{"formula": "orthorhombic MoWN₂", "sg": "#25", "case": "uniaxial strain ∥ [100]: +2%, transverse dimensions constant", "xc": "revTPSS", "average band velocity magnitude at E_F [10⁵ m/s]": 5.178}